First-principles data

Mg4Hg3CdS2Se6 in Cm, -2% uniaxial strain parallel to [010] by DFT-PBEsol → energy relative to the unstrained structure 1.468 meV per atom, uniaxial stress (tension positive) -0.865 GPa
1T-platinum disulfide, applied [1-100]–[0001] shear of +2.25% by GFN1-xTB (tight binding) (remark: doubtful: it relaxed to a cell whose proportions differ from the given one's by over 8%) → energy relative to the unstrained structure -49.00 meV per atom, shear stress 1.946 GPa
Al6In2AsPSb6 in Cm, -4.5% equibiaxial strain in (001), other strain components zero by hybrid DFT (HSE06) (remark: doubtful: two programs disagree under PBEsol) → energy relative to the unstrained structure 55.61 meV per atom
Zn3HgS3Te in R3m, (0001) biaxial strain, ε = -0.8% by Stillinger-Weber (force field) → energy relative to the unstrained structure 0.909 meV per atom, mean biaxial stress (tension positive) -0.753 GPa
Cs2ScI5 (cesium scandium iodide) in P4/mmm, uniaxially strained by +1.5% along [001], zero transverse strain by DFT-PBEsol → energy relative to the unstrained structure 1.034 meV per atom, uniaxial stress (tension positive) 0.480 GPa
C10H10O2S2 in C2/c, -0.75% biaxial strain in the (010) plane by rVV10 → energy relative to the unstrained structure 0.131 meV per atom, mean biaxial stress (tension positive) -0.281 GPa
Cd3Hg2ZnTe6 (cadmium mercury zinc telluride) in Cm, (001) biaxial strain, ε = +1.5% by Stillinger-Weber (force field) → energy relative to the unstrained structure 3.459 meV per atom, mean biaxial stress (tension positive) 1.107 GPa
cinnabar CdTe in P3121, +3% shear strain between [11-20] and [1-100] by SevenNet-0+D3(BJ) (machine-learned potential) → energy relative to the unstrained structure 1.054 meV per atom, shear stress 0.366 GPa
C5H6N2O4 in P-1, (010) biaxial strain, ε = +1% by rVV10 → energy relative to the unstrained structure 0.139 meV per atom, mean biaxial stress (tension positive) 0.224 GPa
HfBaSb2O8 in C2/m, (001) biaxial strain, ε = -1.5% by DFT-PBEsol → energy relative to the unstrained structure 2.582 meV per atom, mean biaxial stress (tension positive) -1.418 GPa
AgAlSe2 in P-4m2, +1.5% biaxial strain in the (001) plane by r²SCAN+D3(BJ) → energy relative to the unstrained structure 2.113 meV per atom, mean biaxial stress (tension positive) 0.944 GPa
Bi2O3 (bismuth oxide) in P-42_1c, uniaxially strained by +1% along [110], zero transverse strain by DFT-PBEsol → energy relative to the unstrained structure 0.125 meV per atom, uniaxial stress (tension positive) 0.586 GPa
thiogallate-type cadmium aluminum selenide, (001) biaxial strain, ε = +1.6% by DFT (r2SCAN) → energy relative to the unstrained structure 1.590 meV per atom, mean biaxial stress (tension positive) 0.647 GPa
Hf3FeRh2 in P4/mmm, +2.4% biaxial strain in the (001) plane by DFT-PBEsol (remark: doubtful) → energy relative to the unstrained structure 0.591 meV per atom
HfSiO4 in I41/amd, +1% biaxial strain in the (001) plane by DFT (r2SCAN) → energy relative to the unstrained structure 2.542 meV per atom, mean biaxial stress (tension positive) 4.122 GPa
W-Pt compound WPt4 in I4/m, +2.4% equibiaxial strain in (110), other strain components zero by EAM (force field) → energy relative to the unstrained structure 23.16 meV per atom, mean biaxial stress (tension positive) 9.021 GPa
Hf3Ta4TiSi4 (hafnium tantalum titanium silicide) in Amm2, +2% equibiaxial strain in (001), other strain components zero by MACE-MPA-0 (machine-learned potential) → energy relative to the unstrained structure 16.49 meV per atom, mean biaxial stress (tension positive) 7.408 GPa
InBi4Se7 (indium bismuth selenide) in P-3m1, +2% equibiaxial strain in (0001), other strain components zero by GFN1-xTB (tight binding) → energy relative to the unstrained structure 6.375 meV per atom, mean biaxial stress (tension positive) 1.963 GPa
γ′-Co3Ti, (110) biaxial strain, ε = +3% by MEAM (force field) → energy relative to the unstrained structure 22.08 meV per atom, mean biaxial stress (tension positive) 9.711 GPa
Ru2CoPt4Cu in P4/mmm, -1.5% biaxial strain in the (001) plane by rVV10 → energy relative to the unstrained structure 6.609 meV per atom, mean biaxial stress (tension positive) -5.091 GPa
K4HgP2 (potassium mercury phosphide) in R-3m, (11-20) biaxial strain, ε = +0.5% by DFT (LDA) → energy relative to the unstrained structure 0.231 meV per atom, mean biaxial stress (tension positive) 0.223 GPa
phenacite-type germanium nitride, applied [1-100]–[11-20] shear of +2.4% by DFT (r2SCAN) → energy relative to the unstrained structure 1.764 meV per atom, shear stress 1.813 GPa
Ir-Al compound Ir7Al3 in C2/m, (010) biaxial strain, ε = +2% by PET-OMat-S (machine-learned potential) → energy relative to the unstrained structure 10.08 meV per atom, mean biaxial stress (tension positive) 5.087 GPa
SnZrSi2O8 in I-4, (001) biaxial strain, ε = +1.5% by SevenNet-0 (machine-learned potential) → energy relative to the unstrained structure 5.513 meV per atom, mean biaxial stress (tension positive) 5.732 GPa